First-principles data

Within ωB97M-V/SMD//B3LYP-D4, the aqueous cleavage of the Si-O bond of Si(CH2Cl)(OH)2-OSiH3 (a cluster model of a low-k film or a silane's monolayer) by water (3 further explicit waters, in pure water, associative path) (remark: this method missed its lab check) is found to have a ΔE_elec of the reactant complex vs. separated reactants of -39.6 kJ/mol, a ΔE_el(separated reactants → TS1, Si–O formation + 2 H transfers) of 29.5 kJ/mol, an E_el(INT1, adduct) − E_el(separated reactants) of 24.3 kJ/mol, an E_el(TS2, H transfer) − E_el(separated reactants) of 24.4 kJ/mol, an electronic energy of the second intermediate (adduct) relative to the isolated reactants of 17.2 kJ/mol and an electronic energy of the third saddle point (Si-O breaking) relative to the separated-reactant limit of 21.1 kJ/mol. Si-Si scission by F⁻(aq) (Si model cluster: Si(SiH₃)(OH)F-SiH₃) (3 further explicit waters, etchant at 1 mol/L, associative path) was studied in ωB97M-V/SMD//B3LYP-D4 (remark: this method missed its lab check), where its ΔE_elec of the reactant complex vs. separated reactants equals -50.0 kJ/mol, its electronic energy of transition state 1 (silicon–fluorine bond formation) referenced to the infinitely separated reactants equals -57.8 kJ/mol, its E_el(INT1, adduct) − E_el(separated reactants) equals -73.6 kJ/mol, its relative electronic energy of TS2 (Si–Si scission, separated reactants = 0) equals -27.4 kJ/mol, its ΔE_elec of INT2 (bond broken, new group on the center) vs. separated reactants equals -34.0 kJ/mol and its ΔE_elec of the third TS (2 H transfers) relative to the isolated reactants equals -8.9 kJ/mol. Within ωB97M-V/SMD//B3LYP-D4, the wet chemical oxidation of the Si-Si bond of Si(SiH₃)₂F-SiH₃ (Si cluster model) with aqueous H₂O₂ (3 further explicit waters, etchant at 1 mol/L, multistep oxidation) (remark: this method missed its lab check) is found to have a ΔE_elec of the reactant complex vs. separated reactants of -31.6 kJ/mol, an electronic energy of the first saddle point (Si–O bond making with H transfer) relative to the separated-reactant asymptote of -4.9 kJ/mol, a ΔE_elec of the intermediate (adduct) vs. separated reactants of -5.5 kJ/mol, an electronic energy of the second transition state relative to the separated reactants (Si-O forms, Si-Si breaks, O-O breaks and H transfer) of 16.0 kJ/mol and an electronic energy ΔE of the product complex referenced to the free reactants of -558.8 kJ/mol. Within ωB97M-V/SMD//B3LYP-D4, the Si-N cleavage reaction in silicon nitride wet etching by aqueous OH⁻ (model cluster Si(NH₂)₂F-NHSiH₃) (2 further explicit waters, etchant at 1 mol/L, associative path) (remark: this method missed its lab check) is found to have a ΔE_elec of the reactant complex vs. separated reactants of -36.3 kJ/mol, an electronic energy of the first saddle point (Si–O bond making with H transfer) relative to the separated-reactant asymptote of -15.5 kJ/mol, an E_el(INT1, adduct) − E_el(separated reactants) of -88.8 kJ/mol, an E_el(TS2, H transfer) − E_el(separated reactants) of -44.9 kJ/mol, an electronic energy of the second intermediate (adduct) relative to the isolated reactants of -56.3 kJ/mol and an E_el(TS3, Si–N breaking and H transfer) − E_el(separated reactants) of -47.6 kJ/mol. the breaking of the Al-O bond in a cluster model of Al₂O₃, Al(OH)₂(H₂O)-OAl(OH)₂(H₂O), on reaction with H₂SO₄ in the aqueous phase (3 further explicit waters, etchant at 1 mol/L, its parts already together, a path on which the metal first binds the new group) was studied in ωB97M-V/SMD//B3LYP-D4 (remark: this method missed its lab check; includes the metal's uptake of water; the metal may hold too few waters; forms with a further bridge, which can be much lower, were left out), where its ΔE_elec of the reactant complex vs. separated reactants equals -111.0 kJ/mol, its electronic energy of transition state 1 (aluminum–oxygen bond formation) referenced to the infinitely separated reactants equals -122.3 kJ/mol, its electronic energy change from separated reactants to the intermediate in which the metal has gained a ligand other than water and the bond is still intact equals -187.9 kJ/mol, its TS2 electronic energy referenced to the free reactants (Al-O bond-breaking step involving 2 H transfers) equals -119.0 kJ/mol and its electronic energy ΔE of the product complex referenced to the free reactants equals -137.3 kJ/mol. the wet chemical oxidation of the Ga-As bond in GaAs (cluster model Ga(OH)₂(H₂O)-AsH₂) by aqueous H₂O₂ (1 further explicit water, etchant at 1 mol/L, multistep oxidation) was studied in ωB97M-V/SMD//B3LYP-D4 (remark: this method missed its lab check; includes the metal's uptake of water; the metal may hold too few waters), where its ΔE_elec of the reactant complex vs. separated reactants equals -61.9 kJ/mol, its electronic energy of the intermediate relative to the separated reactants (with the bond whole and no new group other than water on the metal after the oxidant has split) equals -340.0 kJ/mol and its electronic energy ΔE of the product complex referenced to the free reactants equals -365.8 kJ/mol. Within ωB97M-V/SMD//B3LYP-D4, SiF₃–CH₃ + HF (aqueous Si–C cleavage, low-k organosilicate cluster model) (3 further explicit waters, etchant at 1 mol/L, associative path) (remark: this method missed its lab check) is found to have a ΔE_elec of the reactant complex vs. separated reactants of -14.4 kJ/mol, a ΔE_el(separated reactants → TS1, Si–F formation + 2 H transfers) of -5.5 kJ/mol, a ΔE_elec of the intermediate (adduct) vs. separated reactants of -31.2 kJ/mol, an electronic energy of the second transition state relative to the separated reactants (Si-O forms, Si-C breaks and 2 H transfers) of 93.7 kJ/mol and an electronic energy ΔE of the product complex referenced to the free reactants of -121.3 kJ/mol. Within ωB97M-V/SMD//B3LYP-D4, the aqueous cleavage of the Al-O bond of [Al(OH)3-OSi(OH)3]⁻ (a cluster model of a silicate of Al) by F⁻ (3 further explicit waters, etchant at 1 mol/L, a path on which the metal first binds the new group) (remark: this method missed its lab check; continuum solvation is poor at so high a charge; includes the metal's uptake of water; the metal may hold too few waters; forms with a further bridge, which can be much lower, were left out) is found to have a ΔE_elec of the reactant complex vs. separated reactants of -68.7 kJ/mol, an electronic energy of transition state 1 (aluminum–fluorine bond formation) referenced to the infinitely separated reactants of -45.5 kJ/mol, an electronic energy change from separated reactants to the intermediate in which the metal has gained a ligand other than water and the bond is still intact of -68.1 kJ/mol, a second-step (Al–O bond scission) transition-state electronic energy relative to the reactants at infinite separation of -29.7 kJ/mol and an electronic energy ΔE of the product complex referenced to the free reactants of -48.1 kJ/mol. Within ωB97M-V/SMD//B3LYP-D4, the aqueous reaction Si(OH)₃-N(SiH₃)₂ + H₃PO₄ + H₃O⁺ (Si–N cleavage, silicon nitride cluster model) (3 further explicit waters, etchant at 1 mol/L, its parts already together, associative path) (remark: this method missed its lab check) is found to have a ΔE_elec of the reactant complex vs. separated reactants of -49.4 kJ/mol, an electronic energy of transition state 1 (silicon–oxygen bond formation) referenced to the infinitely separated reactants of -18.6 kJ/mol, a ΔE_elec of the intermediate (adduct) vs. separated reactants of -45.7 kJ/mol, a second-step (Si–N bond scission) transition-state electronic energy relative to the reactants at infinite separation of -43.3 kJ/mol and an electronic energy ΔE of the product complex referenced to the free reactants of -85.1 kJ/mol. the wet chemical oxidation of the Si-Ge bond in SiGe (cluster model Si(GeH₃)₂F-GeH₃) by aqueous H₂O₂ (3 further explicit waters, etchant at 1 mol/L, multistep oxidation) was studied in ωB97M-V/SMD//B3LYP-D4 (remark: this method missed its lab check), where its ΔE_elec of the reactant complex vs. separated reactants equals -29.5 kJ/mol, its electronic energy of the first saddle point (Si–O bond making with H transfer) relative to the separated-reactant asymptote equals -5.8 kJ/mol, its ΔE_elec of the intermediate (adduct) vs. separated reactants equals -7.7 kJ/mol, its electronic energy of the second transition state relative to the separated reactants (Ge-O forms, Si-Ge breaks and O-O breaks) equals 38.0 kJ/mol and its electronic energy ΔE of the product complex referenced to the free reactants equals -485.0 kJ/mol. Within ωB97M-V/SMD//B3LYP-D4, the Si-N cleavage reaction in silicon nitride wet etching by aqueous OH⁻ (model cluster Si(NH₂)₃-NHSi(NH₂)₃) (3 further explicit waters, etchant at 1 mol/L, associative path) (remark: this method missed its lab check) is found to have a ΔE_elec of the reactant complex vs. separated reactants of -48.1 kJ/mol, an electronic energy of transition state 1 (silicon–oxygen bond formation) referenced to the infinitely separated reactants of -13.2 kJ/mol, an E_el(INT1, adduct) − E_el(separated reactants) of -50.2 kJ/mol, an E_el(TS2, H transfer) − E_el(separated reactants) of -44.4 kJ/mol, an electronic energy of the second intermediate (adduct) relative to the isolated reactants of -71.3 kJ/mol and a ΔE(TS3, H transfer) relative to isolated reactants of -9.7 kJ/mol. Within ωB97M-V/SMD//B3LYP-D4, In(OH)₂(H₂O)–NH₂ + H₃O⁺(aq) (In–N acid hydrolysis, InN cluster model) (3 further explicit waters, etchant at 1 mol/L, hydrolysis) (remark: this method missed its lab check; includes the metal's uptake of water; the metal may hold too few waters) is found to have a ΔE_elec of the reactant complex vs. separated reactants of -118.7 kJ/mol, an electronic activation energy ΔE‡ for breaking the In–N bond, referenced to infinitely separated reactants of -69.5 kJ/mol and an electronic energy ΔE of the product complex referenced to the free reactants of -107.7 kJ/mol. the aqueous reaction in which water, with the aid of H₃PO₄, breaks the Si-Br bond on post-halogen-etch silicon (modeled as the cluster Si(SiH₃)₃-Br) (3 further explicit waters, etchant at 1 mol/L, associative path) was studied in ωB97M-V/SMD//B3LYP-D4 (remark: this method missed its lab check), where its ΔE_elec of the reactant complex vs. separated reactants equals -39.6 kJ/mol, its ΔE_elec of the intermediate (adduct) vs. separated reactants equals -39.4 kJ/mol, its TS2 electronic energy referenced to the free reactants (Si-Br bond-breaking step involving 2 H transfers) equals -31.2 kJ/mol and its electronic energy ΔE of the product complex referenced to the free reactants equals -43.4 kJ/mol. Within ωB97M-V/SMD//B3LYP-D4, the breaking of the Si-O bond in a cluster model of SiO₂, Si(OSiH₃)(OH)₂-OSiH₃, on reaction with H₃PO₄ in the aqueous phase (3 further explicit waters, etchant at 1 mol/L, associative path) (remark: this method missed its lab check) is found to have a ΔE_elec of the reactant complex vs. separated reactants of -54.2 kJ/mol, an electronic energy of the first saddle point (Si–O bond making with H transfer) relative to the separated-reactant asymptote of -23.3 kJ/mol, an E_el(INT1, adduct) − E_el(separated reactants) of -28.7 kJ/mol, an E_el(TS2, H transfer) − E_el(separated reactants) of -7.1 kJ/mol, an electronic energy of the second intermediate (adduct) relative to the isolated reactants of -13.0 kJ/mol and an electronic energy of the third saddle point (Si-O breaking) relative to the separated-reactant limit of -9.6 kJ/mol. Within ωB97M-V/SMD//B3LYP-D4, the aqueous oxidation of the Si-Si bond of SiH2(OH)-SiH2F (a cluster model of silicon) by H2O2 (3 further explicit waters, etchant at 1 mol/L, multistep oxidation) (remark: this method missed its lab check) is found to have a ΔE_elec of the reactant complex vs. separated reactants of -41.8 kJ/mol, an electronic energy of the first saddle point (Si–O bond making with H transfer) relative to the separated-reactant asymptote of -23.4 kJ/mol, an electronic energy of the intermediate relative to the separated reactants (with the bond whole) of -25.0 kJ/mol, an electronic energy of the second transition state relative to the separated reactants (Si-O forms, Si-Si breaks, O-O breaks and 2 H transfers) of 12.0 kJ/mol and an electronic energy ΔE of the product complex referenced to the free reactants of -613.9 kJ/mol. Within ωB97M-V/SMD//B3LYP-D4, hydrolytic Si–O bond cleavage in the hafnium silicate cluster Si(OH)₃-OHf(OH)₃ with aqueous H₃O⁺ as the acid (3 further explicit waters, etchant at 1 mol/L, associative path) (remark: this method missed its lab check; includes the metal's uptake of water; the metal may hold too few waters; forms with a further bridge, which can be much lower, were left out) is found to have a ΔE_elec of the reactant complex vs. separated reactants of -156.8 kJ/mol, an electronic energy of transition state 1 (silicon–oxygen bond formation) referenced to the infinitely separated reactants of -83.6 kJ/mol, an E_el(INT1, adduct) − E_el(separated reactants) of -89.1 kJ/mol, an E_el(TS2, H transfer) − E_el(separated reactants) of -86.7 kJ/mol, an electronic energy of the second intermediate (adduct) relative to the isolated reactants of -109.1 kJ/mol and an electronic energy of the third saddle point (Si-O breaking) relative to the separated-reactant limit of -90.0 kJ/mol.